With HISS + one-dimensional multiphonon theory with HSE06 coupling, we obtain for the complex formed by hafnium-site zirconium and an oxygen vacancy (ZrHf–VO) in baddeleyite-type HfO₂ (O site with Hf coordination number 4 and average bond distance 2.20 Å, supercell moment 1 μB for charge +1, 0 μB for charge 0, metastable atomic arrangement for charge +1) (remark: other routes probably dominate; such values missed their lab check badly, and real capture can be far faster) an electron trapping cross-section at 300 K, direct multiphonon mechanism, trap charge +1 before capture of 6e-18 cm².
Calculations on F on C's site next to a vacancy of Si in 4H-SiC (space group P63mc) (on the hexagonal site of C and the quasi-cubic site of Si, net spin 1 μB at charge 0 and 0 μB at charge -1) with DD-r2SCAN + one-dimensional multiphonon theory with HSE06 coupling (remark: such values missed their lab check badly, and real capture can be far faster) yield an electron trapping cross-section at 300 K, direct multiphonon mechanism, trap charge 0 before capture of 9.8e-20 cm².